Within r²SCAN, La1 Rh1 Zr1 in P4/nmm is found to have an unscreened Drude plasma energy of 4.40 eV, a minimum unscreened ħω_p over polarizations of 4.22 eV, a lowest volume plasmon energy E_p of 12.24 eV, a total solar absorptance of an opaque surface of 45 %, a daylight transmittance of a 10 nm film of 27 % and a bandwidth of hyperbolic dispersion of 0.00 eV.
B1 Mg2 in R3̄m was studied in r²SCAN (remark: metallic, and in good metals electrons carry most of the heat), where its electronic thermal conductivity LσT at 300 K (Wiedemann–Franz) equals 110 W/(m K), its K/μ equals 1.48, its longitudinal acoustic velocity equals 7.92 km s⁻¹, its S-wave velocity V_S equals 4.72 km s⁻¹, its average sound velocity equals 5.23 km s⁻¹, its Debye temperature equals 620 K and its minimal lattice thermal conductivity (k_min) equals 1.5 W/(m K).
Au2 Ca2 Sr1 in Cmc2₁ was studied in r²SCAN, where its principal component of the electric field gradient at the strontium site equals 4.70 ×10²¹ V/m², its Sr-site field-gradient asymmetry parameter equals 0.62, its magnitude of e²qQ/h at the Sr site equals 34.7 MHz and its highest ν_NQR(Sr) equals 5.59 MHz.
Ag1 Mg4 Pd1 Rh2 in R3̄m was studied in r²SCAN (remark: metallic, and in good metals electrons carry most of the heat), where its K/μ equals 2.09, its longitudinal acoustic velocity equals 5.05 km s⁻¹, its S-wave velocity V_S equals 2.73 km s⁻¹, its average sound velocity equals 3.05 km s⁻¹, its Debye temperature equals 364 K and its minimal lattice thermal conductivity (k_min) equals 0.94 W/(m K).
Cs5 Cu1 P2 in P6₃/mmc was studied in r²SCAN+rVV10 shifted to the HSE06 gap, where its n_∞ equals 2.56, its high-frequency relative permittivity equals 6.55, its refractive index at 589 nm equals 2.86, its static electronic birefringence equals 0.285, its double refraction for 589 nm light equals 0.412 and its threshold energy for direct absorption of 1 per micrometer equals 1.30 eV.
HfMn3Pd12 in P4/mmm was studied in r²SCAN, where its 5d orbital population per Hf atom (occupied states) equals 2.7, its occupied Hf 5d band center relative to the Fermi level equals -3.20 eV, its 3d orbital population per Mn atom (occupied states) equals 5.4, its occupied Mn 3d band center relative to the Fermi level equals -2.91 eV, its 4d orbital population per Pd atom (occupied states) equals 9.3 and its occupied Pd 4d band center relative to the Fermi level equals -2.75 eV.
Ir3 Ni1 in Imm2 was studied in r²SCAN, where its shear modulus equals 139 GPa, its Young modulus equals 364 GPa, its Poisson's ratio equals 0.31, its density equals 19.5 g/cm³, its bulk modulus of elasticity equals 323 GPa and its Ranganathan–Ostoja-Starzewski anisotropy index equals 0.44.
Within r²SCAN+rVV10, Rb2 Sc2 Se6 U1 in C2/m is found to have a 4p orbital population per Rb atom (occupied states) of 6.0, a centroid of the occupied Rb 4p PDOS (E_VBM = 0) of -11.37 eV, a 3d orbital population per Sc atom (occupied states) of 1.6, a 6d orbital population per U atom (occupied states) of 2.4, a 5f orbital population per U atom (occupied states) of 2.9 and a centroid of the occupied U 5f PDOS (E_VBM = 0) of -0.64 eV.
Cu6 O8 Sc1 in Fm3̄m was studied in r²SCAN, where its log-log slope of magnetic moment versus volume equals 0.46 and its bulk modulus of elasticity equals 152 GPa.
Within r²SCAN, Au2 Y4 Zn1 in R3̄m (remark: metallic, and in good metals electrons carry most of the heat) is found to have a K/μ of 2.25, a longitudinal acoustic velocity of 3.81 km s⁻¹, a S-wave velocity V_S of 2.01 km s⁻¹, an average sound velocity of 2.25 km s⁻¹, a Debye temperature of 228 K and a minimal lattice thermal conductivity (k_min) of 0.50 W/(m K).
ZnH2Cl2 in P42/mmc was studied in r²SCAN+rVV10, where its heat of formation equals -0.8 eV atom⁻¹.
Within r²SCAN, Yb2IrIn8 in P4/mmm is found to have a volume-normalized absorption cross section of a small nanosphere in water (400–700 nm) of 14 μm²/μm³ and a volume-normalized absorption cross section of a small nanosphere in water (700–1350 nm) of 3.3 μm²/μm³.